Calculated properties

crystal; space group; case; theory; remark; highest zone-center phonon [cm-1]
Hf3Zr3TiN7; I4mm, #107; -; PET-MAD-S 1.6 (machine-learned potential); without LO-TO splitting; 594
Sn2SeO3; R-3m; -; WC; without LO-TO splitting; 525
In3AlGa2P6; P31m, #157; -; GFN1-xTB (tight binding); without LO-TO splitting; 383
Cr2Br5; C2/c, #15; -; MACE-MPA-0 (machine-learned potential); without LO-TO splitting; 238
ordered Si0.5Ge0.25Sn0.25; R3m, #160; +0.8% [1-100] uniaxial strain; PET-MAD-S 1.6 (machine-learned potential); without LO-TO splitting; 388
Au2GeP2; Cmcm; on the lattice of Au2PbP2; GGA-PBE; without LO-TO splitting; 498
WC-type WN; -; +1.2% [1-100] uniaxial strain; PET-MAD-S 1.6 (machine-learned potential); without LO-TO splitting; 446
In4As3P; P-43m; -; GFN1-xTB (tight binding); without LO-TO splitting; 319
Sb2Se2Te; R-3m, #166; under biaxial strain of +3% in the (0001) plane; PET-OMat-S+D3(BJ) (machine-learned potential); without LO-TO splitting; 168
Co2PdNiAs2; P-62m, #189; -; PET-OMat-S (machine-learned potential); without LO-TO splitting; 298
Y4Bi3Sb; Pm-3m, #221; +3% shear deformation between [110] and [001]; GGA-PBE; without LO-TO splitting; 150
ordered Ta0.5Nb0.5C; P4/mmm, #123; +0.75% [110] uniaxial strain; GGA-PBEsol; without LO-TO splitting; 620